First-principles data

Pt2Cu5Ge (space group Pbam) by r2SCAN+rVV10+SOC => electronic density of states near the Fermi level (within about 0.4 eV) 0.330 states/eV per atom
Mg4IrNiIn2 (space group P-6m2), Cd replacing Mg (next to 3 In, 3 Ir, 4 Mg and 1 Ni), substitution level 1/16 by PBEsol+DMFT => maximum PM-phase persistent d-shell moment 0.038 μB, largest equal-time local magnetic moment of any d shell 0.906 μB
AgHg2InS4 (space group I-42m) by SCAN (remark: doubtful: it includes the strain energy of another functional's geometry) => E_f -0.36 eV atom⁻¹
LaGeI (space group P-3m1), neutral Ge interstitial, 24-atom supercell, elemental reference states by rVV10 => formation energy 2.14 eV
SrIrSi (space group P4/nmm) by r2SCAN-L => electronic density of states near the Fermi level (within about 0.2 eV) 0.495 states/eV per atom
Hf2Nb2TaTi3C8 (space group P1) by PBEsol => volume 10.9 Å^3/atom
CaMn2SnO6 (space group R3), In replacing Sn, substitution level 1/4 by r2SCAN => substitution energy 0.24 eV
SrMgZnGa2 (space group I-4m2), Al replacing Ga, dopant: Al, 25% by r2SCAN => lattice constant a 4.426 Å, c-axis length 11.34 Å, ⟨d_NN⟩ (dopant site, 5-fold coordination) 2.695 Å, change in average atomic volume 1.465 %
In3GaAl4Sb8 (space group Pm), neutral vacancy on the Sb sublattice (site 3 of 8), 32-atom supercell, elemental reference states by PBEsol => formation energy 1.96 eV
ZrTe2 (space group R-3m), sheet, 2 layers by MS-PBEl (remark: doubtful) => work function Φ 4.85 eV
Ga2NP (space group Cm), neutral Ga-on-P antisite (site 2 of 2), 32-atom cell by r2SCAN => calculated energy gap between occupied and unoccupied states 0.000 eV
La3AuS6 (space group P-1), (110) surface, slab thickness = 3.6 Å by r2SCAN => γ_surf 0.55 J m⁻²
Ti3MoCo2SiGe2 (space group Pm) by r2SCAN+rVV10 => E_f -0.60 eV atom⁻¹
In2Al2AsSb3 (space group Cm), neutral antisite As on the Al sublattice (site 2 of 4), 48-atom supercell, elemental reference states by r2SCAN+rVV10 => formation energy 1.73 eV
LiLuS2 (space group I4_1/amd), (101) surface, slab thickness = 9.5 Å by MACE-MPA-0 (machine-learned potential) => γ_surf 0.53 J m⁻²
Cu3Au-type CrPt3, Mg replacing Cr, substitution level 1/8 by N12 => electronic density of states near the Fermi level (within about 0.4 eV) 1.140 states/eV per atom, degree of spin polarisation around E_F 53.16 %, net μ_spin per cell 17.8 μB, highest spin moment of any atom 2.575 μB